First-principles data

Within DFT-PBEsol, RhCo2Ni (11-20) (P3m1, no. 156) (film thickness 6.4 Å) is found to have a magnetic moment of 1.24 μB per atom.

Ag4Au2Cu (Immm, no. 71) was studied in DFT-PBEsol, where its bulk modulus equals 140 GPa.

Within DFT-PBEsol, neutral Pt_Nb in NbPtPd4 (Cmmm, no. 65) (36-atom supercell, referenced to the pure elements) is found to have a formation energy of 1.71 eV.

Ti2NbAl5 (100) (I4/mmm, no. 139) (film thickness 7.8 Å) was studied in DFT-HSE06, where its work function equals 4.31 eV.

Within DFT-HSE06, In2AlPSb2 (100) (I-4m2, no. 119) (film thickness 6.6 Å) is found to have a calculated band gap of 0.60 eV.

Within PET-MAD-S 1.6 (machine-learned potential), neutral F_i in NbSi3C4 (Pm, no. 6) (32-atom supercell, referenced to the pure elements) is found to have a formation energy of -0.03 eV.

Within DFT (LDA), the (110) surface of SnSiGe2 (Imm2) (3.9 Å film, hydrogen-capped) is found to have an electron affinity of 3.04 eV.

Sn_Ge (site 2 of 3) in Ge3Zr2TiO9 (P3, no. 143) (1/9 substitution) was studied in r2SCAN+rVV10, where its substitution energy equals -0.50 eV.

Within DFT-HSE06, La4H11F (Cm, no. 8) is found to have a density of 4.935 g/cm³, a mean distance to the nearest neighbour of 2.281 Å, a lattice constant a of 15.97 Å, a lattice constant b of 3.970 Å, a lattice constant c of 6.887 Å and a β of the conventional cell of 115.5 °.

MoCo3Al2 (101) (P4/mmm, no. 123) (film thickness 10.5 Å) was studied in v2-sregTM, where its density of states within about 0.2 eV of the Fermi level equals 0.699 states/eV per atom.

Ru_Zn in zinc silicate-II (1/16 substitution) was studied in DFT-PBEsol (remark: doubtful: two programs disagree under PBEsol), where its largest spin moment on one atom equals 1.278 μB.

The (110) surface of SmTl (Pm-3m) (11.0 Å film) was studied in DFT-PBEsol, where its surface energy equals 0.70 J/m².

Within DFT-HSE06, Li_Cu in MgCuO2 (Cmme, no. 67) (1/8 substitution) (remark: doubtful: the cells may differ in a second way, such as a distortion that only some of them made, so their differences needn't come from the stated change) is found to have a substitution energy of -2.97 eV.

MoNi5 (Cmmm, no. 65) was studied in PET-OMat-S (machine-learned potential), where its lowest optical phonon at the zone centre (negative if imaginary) equals 172.2 cm⁻¹.

Neutral Bi_i in In2BiTe (R-3m, no. 166) (supercell size: 28 atoms) was studied in DFT-r2SCAN, where its largest shift of a host atom equals 2.856 Å.

Au substituting for Zn in Ca2Ag5Zn2 (P4/mmm) (1 in 8) was studied in GAM (remark: doubtful: it includes the strain energy of another functional's geometry), where its substitution energy equals -0.56 eV.